Computed values

- MgCdHg2S4 [Pm]: SOGGA11 me* 0.20 m_0
- ScZnAlO4 [Imma]: DFT-PBEsol me* 0.36 m_0
- Cs3TaSe2Po2 [Fmm2]: DFT-PBEsol me* 0.88 m_0
- Y3Sc2InN6 [C2/m]: DFT-PBEsol (remark: doubtful) me* 0.30 m_0
- Na3Ba3P2Sb [P-62m]: DFT-PBEsol me* 0.31 m_0
- AgHgInS3 [Cm]: HISS+SOC me* 0.15 m_0
- Cs3KGaI5 [P1]: DFT-PBEsol (remark: doubtful) me* 0.74 m_0
- K2CaTe2 [Ibam]: MGGAC me* 0.36 m_0
- Mg2CdZn2Se5 [R3m]: DFT-r2SCAN me* 0.15 m_0
- Cd2Hg2ZnS5 [Cm]: DFT-HSE06 me* 0.13 m_0
- CsAcF4 [P4/mmm]: TASK me* 0.94 m_0
- In2WO6 [P-31m]: HSE12+SOC (remark: doubtful) me* 0.81 m_0
- Sc2SiGeS6 [R3]: optPBE-vdW me* 1.35 m_0
- CaMgSe2 [R-3m]: DFT-PBEsol me* 0.41 m_0
- Pb5SnTe6 [C2/m]: r2SCAN+rVV10 (remark: doubtful) me* 0.14 m_0
- MgHgZn2Se4 [I-42m]: DFT-PBEsol me* 0.09 m_0
- LiSr2CuBi2 [P-6m2]: DFT-HSE06 me* 0.04 m_0
- Be2Cd2SeTe3 [Fmm2]: DFT-PBEsol me* 0.15 m_0
- HgZn4Se3Te2 [Imm2]: DFT-r2SCAN me* 0.09 m_0
- Li2Ga2SeTe3 [C2]: DFT-r2SCAN (remark: doubtful) me* 0.50 m_0
- InGaAl3P5 [Imm2]: optB88-vdW (remark: doubtful) me* 0.27 m_0
- Ti2Pd2GeSi [R3m]: DFT-PBEsol me* 1.12 m_0
- Cs2NaTa3O9 [P-3m1]: MN15-L me* 0.42 m_0
- Bi3AsSe3Te3 [R3m]: vdW-DF-cx me* 0.11 m_0
- RbKPdBr2Cl2 [P2/m]: AM05 me* 1.03 m_0
- Cu3In2ScO6 [C2/m]: DFT-r2SCAN me* 0.62 m_0
- Ca3Mg2Cu2As4 [P-3m1]: DFT-r2SCAN me* 0.43 m_0
- HgMgZn2SeTe3 [Pm]: r2SCAN+D4+SOC me* 0.12 m_0
- Cs2TaOCl5 [I4mm]: DFT-r2SCAN (remark: doubtful) me* 1.75 m_0
- CsLiZnSe2 [I-4m2]: WC me* 0.19 m_0
- MgThN2 [Pmmn]: TASK me* 0.44 m_0
- CsBaBr3 [Pnma]: HISS me* 0.36 m_0